Calculated properties

## Rh2Si [No. 62], no deviation from stoichiometry
r2SCAN + transition-state theory with r2SCAN vibrations results
remark: this method missed its lab check on diffusion in compounds; a lower path may exist
diffusion activation energy Q of Rh in the c direction at 300 °C (net atomic transport, not tracer): 2.95 eV
log₁₀ of the c-axis Rh diffusivity for net mass transport (not the tracer diffusivity) in cm²/s at 100 °C: -40.3
log₁₀ of the c-axis Rh diffusivity for net mass transport (not the tracer diffusivity) in cm²/s at 300 °C: -26.4
log₁₀ of the c-axis Rh diffusivity for net mass transport (not the tracer diffusivity) in cm²/s at 400 °C: -22.5
c-axis diffusion prefactor D0 for net mass transport of Rh (non-tracer): 0.3 cm²/s
activation volume for net-transport (non-tracer) diffusion of Rh along the c axis: 0.85 atomic volumes

## non-crystalline In2O3, O atom (bonded to 4 In; 3.58 Å from the defect) at interstitial H (charge -1; as a hydroxyl; nearest metals In at 2.4 Å, In at 2.5 Å, In at 2.6 Å, In at 2.8 Å and In at 3.1 Å)
r2SCAN meta-GGA results
remark: not checked against measurements; a learned potential made the glass; the structure isn't a minimum in HSE06; metals trap two of the electrons, and in HSE06 such forms are almost never as stable as charge +1; includes a lasting rearrangement of the glass; without the cell's charged background, about 0.2 eV higher per unit of positive charge; with the core hole its sign may differ
initial-state contribution to the O 1s binding energy shift from the average over O atoms in the defect-free film: 0.51 eV
O 1s binding energy shift without final-state effects, relative to the same atom in the absence of the defect: 0.30 eV

## gaseous n-C5H12, name: pentane
B2GP-PLYP-D3(BJ)//ωB97X-D3(BJ) results
vertical ionization energy: 11.02 eV
adiabatic ionization potential: 10.03 eV

## H3PO4 attack on a Ga(OH)2(H2O)-NHGa(OH)2(H2O) cluster representing GaN with Ga–N bond rupture in aqueous medium, explicit solvation by 3 further H2O, 1 mol dm⁻³ etchant, mechanism in which the metal first coordinates the new ligand
ωB97M-V/SMD//B3LYP-D4 results
remark: this method missed its lab check; no saddle was found, so a constrained structure stands in for it; includes the metal's uptake of water; the metal may hold too few waters; forms with a further bridge, which can be much lower, were left out
electronic energy of the first transition state (Ga-O bond formation) relative to the separated reactants: -77.3 kJ mol⁻¹

## amorphous In-Ga-Zn-O (In:Ga:Zn = 1:3:2), Zn atom (bonded to 4 O at 1.92 to 1.99 Å), pristine, quenched model 7
LAK on r2SCAN geometries results
remark: such values missed their lab check; a learned potential made the glass
zinc-67 quadrupolar coupling C_Q: 9.7 MHz

## bare ruthenium(0001), reaction HfCp(NMe2)3 → Hf(C5H5)(NMe2)2* + NMe2* (HfCp(NMe2)3 = (cyclopentadienyl)tris(dimethylamido)hafnium) at a full inhibitor layer of butanoic acid (bound by nPrCOOH → C4H7O2* + ½ H2; 6.3 per nm²), less one molecule per cell,, lateral cell area 1.57 nm², under 10 Pa of gas
transition-state theory on optB88-vdW//r2SCAN+rVV10 results
remark: not checked against measurements; from a constrained structure, not a true saddle; the final products' energy is unknown; with estimated vibrations
log10 of the net turnover frequency in s⁻¹ at 150 °C, neglecting competing reactions: -67.3
log10 of the net turnover frequency in s⁻¹ at 250 °C, neglecting competing reactions: -55.8
log10 of the net turnover frequency in s⁻¹ at 350 °C, neglecting competing reactions: -47.9

## gas-phase dissociation B(OiPr)2⁺ → B(OiPr)⁺ + OiPr
ωB97M-V//ωB97X-D3(BJ) results
remark: not checked against measurements
E_diss at 0 K: 6.80 eV

## reaction between adsorbed CpTiCl3 and adsorbed Al(CH3)2Cl to form adsorbed CpTiCl2 and Al(CH3)2Cl2 on γ-TiAl(110) with Al termination
RPBE//rev-vdW-DF2 results
remark: may include the slab's own magnetism; the program warned about an electronic state; a lower minimum lies just before the saddle; only an estimate, as no saddle converged; further bonds break past the saddle
reaction barrier referenced to the separately adsorbed reactants: 0.86 eV

## Ti(C2H4)F3 on Al-terminated Al3Ti(110)
rev-vdW-DF2 results
Ti-H bond length of the adsorbed species: 2.15 angstrom
maximum Ti–F bond distance in the adsorbate: 2.05 angstrom

## low-density amorphous InGaZnO4 (5.53 g/cm³), In atom (with a share of the trapped electrons; neighbours O at 2.14, 2.21, 2.22 and 2.56 Å; nearest metal Ga at 2.65 Å; 1.84 Å from the defect) at an O vacancy (charge 0; the missing O was bonded to 2 In and 1 Ga; nearest metals Ga at 1.8 Å, In at 1.8 Å, In at 2.7 Å, Ga at 2.9 Å and Zn at 3.3 Å)
LAK ΔSCF on r2SCAN geometries results
remark: not checked against measurements; a learned potential made the glass
In 3d core-level shift (CLS) from the mean In binding energy in the pristine film: -0.50 eV

## the gas-phase dissociation HNC → NH + C, parent molecule: hydrogen isocyanide
CCSD(T)//ωB97X-D3(BJ) results
remark: not checked against measurements
bond strength (BDE, 0 K): 8.98 eV

## α-cristobalite SiO2(101) with 4.9 single silanols per nm², band of the O-H stretch of weakly hydrogen-bonded OH bonded to Si (one mode per cell) at the reacting site after the step O-H* + SiMe2(NMe2)2 → O-SiMe2(NMe2)* + HNMe2, 1.6 nm² cell
r2SCAN+rVV10 results
remark: not checked against measurements; the product may have lower forms
IR band intensity per simulation cell (electric field along the surface normal): 6.6 km/mol

## Ir adatom on free-standing h-BN monolayer containing a four-atom nanopore (one N and its three nearest neighbours) with O in place of its 6 rim atoms
HSE06+rVV10 on r2SCAN+rVV10 geometries results
remark: not checked against measurements; assumes that the spin changes freely
penetration barrier through the sheet from the landing site: 0.89 eV

## atomic F adsorbed on fluorinated rutile SnO2(110), with 4.7 terminal F and 4.7 bridging F per nm², coverage 0.78 per nm²
RPBE-D3//r2SCAN+rVV10 results
remark: not checked against measurements; depends on the slab's thickness
electronic adsorption energy ΔE_ads, exothermic negative: -0.23 eV
energy of adsorption from half an isolated F2 molecule: 0.74 eV

## LaF3 bulk phase [P-3c1], etch reaction LaF3(s) + 3 HI(g) → LaI3(g) + 3 HF(g)
HSE06-D3(BJ)//r2SCAN+rVV10 results
remark: only r2SCAN+rVV10 has a lab check's verdict
overall energy of reaction per atom etched: 4.32 eV

## charge-compensated Mo-doped polar orthorhombic Hf0.5Zr0.5O2 (Pca2_1) with Mo on 12.5% and vacancies on 6.25% of the cation sites, fully relaxed, one Zr14Hf12Mo4O64 SQS, uniform switching through the tetragonal P4_2/nmc structure
r2SCAN+rVV10 results
remark: the tetragonal structure is distorted
mean anion displacement between the two polarization states, relative to the cations: 0.399 angstrom
path-averaged Z* per anion: -1.90 e